Sc2Hf2N3 (C2/m) by r2SCAN → magnitude of e²qQ/h at the Hf site 1385 MHz, frequency of the uppermost Hf NQR line 297 MHz
orthorhombic LaMnRu (#74) by r2SCAN → magnitude of e²qQ/h at the Mn site 64.6 MHz, frequency of the uppermost Mn NQR line 18.0 MHz, electric field gradient Vzz at Ru 15.2 ×10²¹ V/m², asymmetry parameter η of the Ru EFG tensor 0.27, magnitude of e²qQ/h at the Ru site 169 MHz, frequency of the uppermost Ru NQR line 50.0 MHz
monoclinic NbV2Ga2 (#12) by r2SCAN → magnitude of e²qQ/h at the V site 1.46 MHz, frequency of the uppermost V NQR line 0.300 MHz, electric field gradient Vzz at Ga -7.94 ×10²¹ V/m², asymmetry parameter η of the Ga EFG tensor 0.60, magnitude of e²qQ/h at the Ga site 32.8 MHz, frequency of the uppermost Ga NQR line 17.4 MHz
tetragonal MgPd4PtAs (#123) by r2SCAN → magnitude of e²qQ/h at the As site 18.5 MHz, frequency of the uppermost As NQR line 9.24 MHz
Ca2Ni3Ge (P63/mmc) by r2SCAN → magnitude of e²qQ/h at the Ni site 9.88 MHz, frequency of the uppermost Ni NQR line 4.95 MHz, electric field gradient Vzz at Ge 0.11 ×10²¹ V/m², asymmetry parameter η of the Ge EFG tensor 0.00, magnitude of e²qQ/h at the Ge site 0.515 MHz, frequency of the uppermost Ge NQR line 0.086 MHz
tetragonal La2Pt4AsP3 (#115) by r2SCAN → magnitude of e²qQ/h at the As site 53.2 MHz, frequency of the uppermost As NQR line 26.6 MHz
monoclinic Ca(BF4)2 (#15) by r2SCAN → magnitude of e²qQ/h at the B site 0.075 MHz, frequency of the uppermost B NQR line 0.039 MHz
Li2SrCoO4 (I-42m) by r2SCAN+U → magnitude of e²qQ/h at the Sr site 5.65 MHz, frequency of the uppermost Sr NQR line 0.942 MHz, electric field gradient Vzz at Co -0.99 ×10²¹ V/m², asymmetry parameter η of the Co EFG tensor 0.00, magnitude of e²qQ/h at the Co site 10.1 MHz, frequency of the uppermost Co NQR line 2.16 MHz
tetragonal SrNbIr (#129) by r2SCAN → magnitude of e²qQ/h at the Nb site 61.3 MHz, frequency of the uppermost Nb NQR line 10.2 MHz
orthorhombic PtCuSb (#64) by r2SCAN → magnitude of e²qQ/h at the Sb site 113 MHz, frequency of the uppermost Sb NQR line 31.3 MHz
monoclinic BaMg11Zn (#12) by r2SCAN → magnitude of e²qQ/h at the Zn site 2.57 MHz, frequency of the uppermost Zn NQR line 0.689 MHz
tetragonal BaNbRhAs2 (#119) by r2SCAN → magnitude of e²qQ/h at the As site 68.1 MHz, frequency of the uppermost As NQR line 35.7 MHz
orthorhombic TaCoIrPt (#47) by r2SCAN → magnitude of e²qQ/h at the Co site 20.3 MHz, frequency of the uppermost Co NQR line 4.05 MHz
monoclinic RbZn(HSeO3)2Cl (#13) by r2SCAN → magnitude of e²qQ/h at the Zn site 8.25 MHz, frequency of the uppermost Zn NQR line 2.24 MHz, electric field gradient Vzz at H 2.84 ×10²¹ V/m², asymmetry parameter η of the H EFG tensor 0.14, magnitude of e²qQ/h at the H site 0.196 MHz, frequency of the uppermost H NQR line 0.154 MHz
tetragonal Hf2Ni2Cu2InAl (#115) by r2SCAN → magnitude of e²qQ/h at the Cu site 5.97 MHz, frequency of the uppermost Cu NQR line 3.12 MHz, electric field gradient Vzz at In -0.01 ×10²¹ V/m², electric field gradient Vzz at Al 0.13 ×10²¹ V/m², asymmetry parameter η of the Al EFG tensor 0.00, magnitude of e²qQ/h at the Al site 0.453 MHz
tetragonal Sr2MnPd4Ge3 (#115) by r2SCAN → magnitude of e²qQ/h at the Mn site 25.5 MHz, frequency of the uppermost Mn NQR line 7.66 MHz